{"compound": "HfNi6Ge6", "space_group": "P6/mmm", "system": "(0001) in-plane biaxial strain of -0.75%", "method": "HSE06", "volume [Å³/atom]": 13.0}